Computed values

formula & symmetry & functional & atomic volume [A^3/atom] \\
\hline
Li2WO4·H2O & Ama2 & DFT (r2SCAN) & 13.2 \\